Calculations on hexagonal Ti2Cd (space group P63/mmc, hexagonal) with HISS (remark: doubtful: the run may have ended in a false, metastable or unconverged electronic or spin state) yield a density of states within about 0.2 eV of the Fermi energy of 0.294 states/eV per atom, a spin polarization near EF of 11.98 % and a max. atomic spin moment ms of 1.792 Bohr magnetons. Calculations on LaCo2Sn2B (space group P4/mmm) with r²SCAN yield a density of states within about 0.2 eV of the Fermi energy of 0.375 states/eV per atom, a spin polarization near EF of 25.13 % and a max. atomic spin moment ms of 1.068 Bohr magnetons. Calculations on orthorhombic La2AuAg3 (space group Pmm2, orthorhombic) (at 3 GPa) with LDA yield a density of states within about 0.2 eV of the Fermi energy of 0.846 states/eV per atom. Calculations on tetragonal BaPt2Cu4 (space group I4/mmm, tetragonal) with LDA yield a density of states within about 0.2 eV of the Fermi energy of 0.389 states/eV per atom.